Q: What does GGA-PBEsol give for the band of the Si-H stretch of SiH2 bonded to two O (2 modes per cell) at the reacting site after the step O-SiH2I* + H2O → O-SiH2(OH)* + HI (earlier: SiH2I2 binds at O-H and loses I as HI) on α-cristobalite SiO2(101) with 4.9 single silanols per nm² (1.6 nm² cell) (remark: not checked against measurements; the product may have lower forms)?
A: The integrated IR absorption intensity per cell, polarised along the surface normal is 48 km/mol.

Q: What does rev-vdW-DF2 give for the band of the antisymmetric deformation of CH3 bonded to C (mixed with the scissor of CH2 bonded to C and N; antisymmetric deformation of CH3 bonded to N; 7 modes per cell) at the reacting site after the step O-H* + Hf(NEtMe)4 → O-Hf(NEtMe)3* + HNEtMe on OH/H-terminated Si(100)-(2×1) (one of each per dimer, all OH on the same side of the dimer row) (1.2 nm² per periodic cell) (remark: not checked against measurements; the product may have lower forms)?
A: The integrated IR absorption intensity per cell, polarised along the surface normal is 11 km/mol.